First-principles data

When the reaction [C5H7O2]* + Ru(dmbd)(CO)3 → [C5H7O2]Ru(dmbd)(CO)2* + CO (Ru(dmbd)(CO)3 = tricarbonyl(2,3-dimethylbutadiene)ruthenium) at a full inhibitor layer of acetylacetone (enol) (bound by Hacac + NH2* → C5H7O2* + NH3; 3.4 per nm²), less one molecule per cell, on amorphous Si3N4 with 4.3 NH2 and 4.3 NH per nm² (1.16 nm² cell) is calculated with ωB97M-V//r2SCAN+rVV10 (remark: not checked against measurements; an unconfirmed saddle; its edge-sharing tetrahedra may be unusually reactive; one patch of a glass that a learned potential made; the slab has a lower form), the transition-state energy relative to the separated reactants is 1.07 eV and the transition-state energy relative to the adsorbed state is 1.93 eV.
When the reaction O-H* + Mo(NtBu)2(NMe2)2 → O-Mo(NtBu)2(NMe2)* + HNMe2 (Mo(NtBu)2(NMe2)2 = bis(tert-butylimido)bis(dimethylamido)molybdenum) at a full inhibitor layer of trimethoxy(propyl)silane (bound by Si(nPr)(OMe)3 + H* → SiC5H13O2* + CH4O; 2.8 per nm²), less one molecule per cell, on amorphous SiO2 surface with an OH density of 4.1 nm⁻² (A = 1.45 nm² per cell) is calculated with HSE06-D3(BJ)//r2SCAN+rVV10 (remark: not checked against measurements; one patch of a glass that a learned potential made; the slab has a lower form), the transition-state energy relative to the separated reactants is -0.13 eV, the transition-state energy relative to the adsorbed state is 0.87 eV, the reaction energy before product desorption, relative to the separated reactants is -0.75 eV and the net reaction energy with reactants and products at infinite separation is 0.18 eV.